Q: What does harmonic transition-state theory on RPBE//rev-vdW-DF2 give for the reaction Ru(PhEt)(chd)* + O* → Ru(cyclo[C(CHCH3)CHCHCHCHCH])(chd)* + OH* on Ru(0001) (PhEt: ethylbenzene, chd: 1,3-cyclohexadiene)?
A: The log10(kf/s⁻¹) at 200 °C, per site at unit coverages is -1.9, the log10(kf/s⁻¹) at 300 °C, per site at unit coverages is 0.7, the log10(kf/s⁻¹) at 400 °C, per site at unit coverages is 2.6 and the log10(k_rev/s⁻¹) at 300 °C, per site at unit coverages is -5.8.

Task: estimate the harmonic transition-state theory on RPBE//rev-vdW-DF2 result for Al(CH₃)₂Cl₂(a) → Al(CH₃)₂Cl(a) + Cl(a) on the Al-terminated (001) face of θ-CuAl₂.
Answer: log₁₀ of the forward rate constant kf (s⁻¹) at 200 °C 10.9, log₁₀ of the forward rate constant kf (s⁻¹) at 300 °C 11.2, log₁₀ of the forward rate constant kf (s⁻¹) at 400 °C 11.4 and log10(k_rev/s⁻¹) at 300 °C, per site at unit coverages 9.4

Q: What does harmonic transition-state theory on optB88-vdW//rev-vdW-DF2 give for the dissociation of adsorbed CH₃CH(CH₃)CH₃ into adsorbed CH₃C(CH₃)CH₃ and H on the N/Ti-terminated TiN(100) surface (remark: the same calculation in rev-vdW-DF2 missed its lab check on barriers)?
A: The log₁₀ of the forward rate constant kf (s⁻¹) at 200 °C is -4.6, the log₁₀ of the forward rate constant kf (s⁻¹) at 300 °C is -1.8, the log₁₀ of the forward rate constant kf (s⁻¹) at 400 °C is 0.1, the log10(k_rev/s⁻¹) at 300 °C, per site at unit coverages is 6.6 and the log10 γ at 300 °C, γ = reaction probability per gas-surface collision is -12.7.

Q: What does harmonic transition-state theory on RPBE//rev-vdW-DF2 give for NH_ads → H_ads + N_ads on the (111) surface of copper?
A: The log₁₀ of the forward rate constant kf (s⁻¹) at 200 °C is -7.8, the log₁₀ of the forward rate constant kf (s⁻¹) at 300 °C is -4.1, the log₁₀ of the forward rate constant kf (s⁻¹) at 400 °C is -1.5 and the log10(k_rev/s⁻¹) at 300 °C, per site at unit coverages is 6.1.

Task: estimate the harmonic transition-state theory on RPBE//rev-vdW-DF2 result for MoOBr(a) → MoO(a) + Br(a) on the Si-terminated (112) face of the tetragonal polymorph of MoSi₂.
Answer: log₁₀ of the forward rate constant kf (s⁻¹) at 200 °C 6.7, log₁₀ of the forward rate constant kf (s⁻¹) at 300 °C 7.7, log₁₀ of the forward rate constant kf (s⁻¹) at 400 °C 8.5 and log10(k_rev/s⁻¹) at 300 °C, per site at unit coverages 8.5

Task: estimate the harmonic transition-state theory on rev-vdW-DF2 result for the reaction Ir(Me-amd)* + O* → Ir(CH3NC(CH3)NCH2)* + OH* on Ir(111) (Me-amd: N,N'-dimethylacetamidinate) (remark: this method missed its lab check on barriers).
Answer: log10(kf/s⁻¹) at 200 °C, per site at unit coverages 0.1, log10(kf/s⁻¹) at 300 °C, per site at unit coverages 2.3, log10(kf/s⁻¹) at 400 °C, per site at unit coverages 3.9 and log10(k_rev/s⁻¹) at 300 °C, per site at unit coverages 4.0

Q: What does harmonic transition-state theory on rev-vdW-DF2 give for the reaction TiF4* + Al* → TiF3* + AlF* on Al-terminated Al3Ti(110) (remark: this method missed its lab check on barriers; the saddle is only one stage's, and another may be higher; DFT didn't follow the whole path)?
A: The log10(kf/s⁻¹) at 200 °C, per site at unit coverages is 3.5, the log10(kf/s⁻¹) at 300 °C, per site at unit coverages is 5.2, the log10(kf/s⁻¹) at 400 °C, per site at unit coverages is 6.3 and the log10(k_rev/s⁻¹) at 300 °C, per site at unit coverages is 8.5.

Q: What does harmonic transition-state theory on optB88-vdW//rev-vdW-DF2 give for MoH* + * → Mo* + H* on Si-terminated Mo₃Si(110), with * a surface site (remark: the same calculation in rev-vdW-DF2 missed its lab check on barriers)?
A: The log₁₀ of the forward rate constant kf (s⁻¹) at 200 °C is 8.4, the log₁₀ of the forward rate constant kf (s⁻¹) at 300 °C is 9.3, the log₁₀ of the forward rate constant kf (s⁻¹) at 400 °C is 9.9 and the log10(k_rev/s⁻¹) at 300 °C, per site at unit coverages is 12.4.

Task: estimate the harmonic transition-state theory on rev-vdW-DF2 result for the decomposition step of surface-bound cyclic CH(CH₃)CH₂CH₂CH₂CH₂ to cyclic C(CH₃)CH₂CH₂CH₂CH₂ plus adsorbed H on Al/Sc-terminated Al₃Sc(111) (remark: this method missed its lab check on barriers).
Answer: log₁₀ of the forward rate constant kf (s⁻¹) at 200 °C 1.6, log₁₀ of the forward rate constant kf (s⁻¹) at 300 °C 3.4, log₁₀ of the forward rate constant kf (s⁻¹) at 400 °C 4.6, log10(k_rev/s⁻¹) at 300 °C, per site at unit coverages 6.8 and log10 γ at 300 °C, γ = reaction probability per gas-surface collision -8.4

Task: estimate the harmonic transition-state theory on rev-vdW-DF2 result for the reaction Al(acac)(CH3)* → Al(acac)* + CH3* on Al/Rh-terminated RhAl(110) (acac: acetylacetonate) (remark: this method missed its lab check on barriers).
Answer: log₁₀ of the forward rate constant kf (s⁻¹) at 200 °C 2.7, log₁₀ of the forward rate constant kf (s⁻¹) at 300 °C 4.8, log₁₀ of the forward rate constant kf (s⁻¹) at 400 °C 6.4 and log10(k_rev/s⁻¹) at 300 °C, per site at unit coverages 5.7

Q: What does harmonic transition-state theory on rev-vdW-DF2 give for the reaction CH3CO* → CH3* + CO* on Mo(321) (remark: this method missed its lab check on barriers)?
A: The log₁₀ of the forward rate constant kf (s⁻¹) at 200 °C is 0.4, the log₁₀ of the forward rate constant kf (s⁻¹) at 300 °C is 2.7, the log₁₀ of the forward rate constant kf (s⁻¹) at 400 °C is 4.4 and the log10(k_rev/s⁻¹) at 300 °C, per site at unit coverages is -2.4.

Q: What does harmonic transition-state theory on RPBE//rev-vdW-DF2 give for the cyclo[CH(SiCl)CHCHCHCH](a) → Cp(a) + SiCl(a) step on a CoSi₂(111) slab with Si termination?
A: The log₁₀ of the forward rate constant kf (s⁻¹) at 200 °C is 4.3, the log₁₀ of the forward rate constant kf (s⁻¹) at 300 °C is 5.9, the log₁₀ of the forward rate constant kf (s⁻¹) at 400 °C is 7.1 and the log10(k_rev/s⁻¹) at 300 °C, per site at unit coverages is 2.9.